Simulation summary

Co6ZrGe6 in P6/mmm was studied in r2SCAN, where its total magnetic moment per atom equals 0.00 μB/atom.

Within r2SCAN, PbLu3C in Pm-3m is found to have a mass density of 11.51 g/cm3, an atomisation energy per atom of 5.37 eV per atom and a density of states at the Fermi level of 0.43 per eV per atom.

Within PBE, CrGdS3 in Pnma is found to have an E_form of -1.41 eV per atom.

Ac2HAsO2 in Imm2 was studied in r2SCAN, where its mass density equals 7.77 g/cm3, its formation energy with respect to competing phases equals -21 meV atom⁻¹ and its atomisation energy per atom equals 5.44 eV per atom.

Mn3Co2O8 in R3m was studied in r2SCAN, where its E_form equals -1.73 eV per atom.

ZrNiGa in P-62m was studied in PBE, where its bulk elastic modulus equals 142 GPa.

Within PBE, V5B4S4 in P2/m is found to have a maximum atomic magnetic moment μ_max of 1.10 μB, a μ_0M_s of 0.00 T, a magnitude of the spin polarization at the Fermi level of 0.0 % and an E(lowest non-FM order) − E(FM) of -24 meV per magnetic atom.

Ga9Os5Gd2 in I4/mmm was studied in r2SCAN, where its total magnetic moment per atom equals 0.00 μB/atom.

Cr3MnZn2O8 in C2 was studied in r2SCAN, where its E_form equals -2.19 eV per atom.

SrMgCo2O6 in C2/c was studied in r2SCAN+U, where its E_form equals -1.79 eV per atom.

Within PBEsol+DMFT at 600 K, paramagnetic, Co3Si2O9H4 in P31m (double counting: following, kelvin: 600) is found to have a DMFT band gap in the paramagnetic phase of 3.8 eV, a largest PM-state long-lived site magnetic moment along one axis calculated with DMFT of 2.9 μB and a maximum root-mean-square z component of the instantaneous local moment in DMFT of 2.90 μB.

Within r2SCAN+rVV10, TlBC4N4 in I41/a is found to have a total magnetic moment per atom of 0.00 μB/atom.